First-principles data

Q: What does HSE06+D3(BJ) give for ZrTiS6 in #6 (applied [010]–[001] shear of +1.8%)?
A: The lowest optical phonon at the zone centre (negative if imaginary) is 85.10 cm⁻¹.

Q: What does MACE-MPA-0 (machine-learned potential) give for CaAg3B in #187 (remark: without LO-TO splitting)?
A: The highest zone-center phonon is 311 cm⁻¹.

Task: estimate the r2SCAN result for Cs2Au2ZnHgTe4 in C222.
Answer: density 6.477 g/cm³, mean distance to the nearest neighbour 2.912 Å, lattice constant a 7.033 Å, lattice constant b 14.59 Å, lattice constant c 7.177 Å and mean distance from Hg to its 4 nearest neighbours 2.874 Å

Q: What does SevenNet-l3i5 (machine-learned potential) give for SmTlSe2 in #166 (remark: without LO-TO splitting)?
A: The highest zone-center phonon is 149 cm⁻¹.

Q: What does TASK give for BaMgTeSe in #6?
A: The electron effective mass is 0.61 electron masses.

Task: estimate the r2SCAN result for Nb2Ti2GeSi in #99.
Answer: volume 16.0 Å³ per atom

Task: estimate the PBEsol result for Mg2Hg2SSeTe2 in #35 (at the lattice parameters of Cd2Hg2SSeTe2) (remark: without LO-TO splitting).
Answer: highest zone-center phonon 303 cm⁻¹

Task: estimate the PBEsol result for SrCdIn in #12.
Answer: bulk modulus 41 GPa

Q: What does PBEsol give for Mo4ZnGeC2 in #187 (remark: without LO-TO splitting)?
A: The highest zone-center phonon is 616 cm⁻¹.

Task: estimate the LDA result for CdHgVO4 in #8.
Answer: magnetic moment 0.14 μB per atom

Q: What does r2SCAN give for Rh2Cd3AuZn6 in #107?
A: The density is 9.907 g/cm³, the mean distance to the nearest neighbour is 2.684 Å, the lattice constant a is 4.413 Å, the lattice constant c is 19.49 Å, the mean distance from Au to its 14 nearest neighbours is 2.960 Å and the mean distance from Cd to its 14 nearest neighbours is 2.991 Å.

Task: estimate the PET-OMAD-S (machine-learned potential) result for Sc2SeS in #160.
Answer: formation energy -1.80 eV per atom

Q: What does r2SCAN give for CaMnSn in #129 (at the lattice parameters of CaRhSn)?
A: The lowest optical phonon at the zone centre (negative if imaginary) is 86.89 cm⁻¹.

Task: estimate the PBEsol result for Ga4AlP3As2 in #160.
Answer: transverse speed of sound in a polycrystal 3.323 km/s and elastic Debye temperature 397.1 K

Q: What does PBEsol give for NaGaSTe in Cc (on the lattice of AgGaSTe)?
A: The lowest optical phonon at the zone centre (negative if imaginary) is 37.00 cm⁻¹.

Task: estimate the PET-OMAD-S (machine-learned potential) result for CsCl-type ruthenium monosilicide in #221 ([111] axis strained by -3.6%, remaining dimensions unchanged).
Answer: energy relative to the unstrained cell 21.43 meV/atom and uniaxial stress, positive in tension -16.75 GPa

Q: What does AM05 give for CdLu2SiO6 in #148?
A: The electron effective mass is 0.38 electron masses.

Q: What does r2SCAN give for SrHg3Ga in #107 (+0.75% strain applied along the [100] axis)?
A: The density of states within about 0.2 eV of the Fermi level is 0.414 states/eV per atom, the energy relative to the unstrained cell is 0.148 meV/atom and the uniaxial stress, positive in tension is 0.289 GPa.

Task: estimate the PBEsol+DMFT result for SrMn2Sn2 in #139.
Answer: largest lasting moment of a d shell in the paramagnet 3.466 μB and largest instantaneous moment of a d shell 3.613 μB

Q: What does r2SCAN-L give for VMoIr6 in #225 (remark: doubtful: it includes the strain energy of another functional's geometry)?
A: The energy of mixing from VIr3 and MoIr3 in the Pm-3m structure is -2.191 meV/atom.

Task: estimate the PET-OMat-S (machine-learned potential) result for HgZnSe2 in R3m (remark: without LO-TO splitting).
Answer: highest zone-center phonon 210 cm⁻¹

Task: estimate the PBE0 result for PbHg2ZnS4 in #25.
Answer: volume 26.2 Å³ per atom

Task: estimate the vdW-DF3-opt1 result for Ti4Si3Pt in #65 (at the lattice parameters of Ti4Si3Ge).
Answer: density of states within about 0.2 eV of the Fermi level 0.976 states/eV per atom

Task: estimate the optB88-vdW result for Ta2HfW3 in #65 (at the lattice parameters of Ta2NbW3).
Answer: density of states within about 0.2 eV of the Fermi level 0.926 states/eV per atom

Q: What does r2SCAN give for TaMnIrNi in #47 (at the lattice parameters of VMnIrNi)?
A: The lowest optical phonon at the zone centre (negative if imaginary) is 147.6 cm⁻¹.

Task: estimate the r2SCAN result for FeSnSi in #139.
Answer: volume 15.8 Å³ per atom

Task: estimate the HSE12+SOC result for MgYCuAs2 in #8.
Answer: calculated band gap 0.99 eV

Task: estimate the PBEsol result for BeZnTe2 in P3m1.
Answer: hole mass (harmonic mean over directions) 0.300 m_e, shear modulus (Hill average) 29.97 GPa, Young's modulus (Hill average) 75.97 GPa, elastic constant C11 95.18 GPa and elastic constant C12 35.97 GPa

Q: What does WC give for Hf2N2Se in #71?
A: The calculated band gap is 1.82 eV.

Q: What does HSEsol give for CuTeF6 in #225?
A: The density of states within about 0.2 eV of the Fermi level is 0.137 states/eV per atom.

Task: estimate the SevenNet-l3i5 (machine-learned potential) result for γ′-tetracobalt nitride ((001)-plane biaxial strain: +2.4%) (remark: without LO-TO splitting).
Answer: highest zone-center phonon 434 cm⁻¹

Q: What does MACE-MPA-0 (machine-learned potential) give for Hf2CrN3 in Immm (+0.75% biaxial strain in the (001) plane)?
A: The volume is 10.9 Å³ per atom.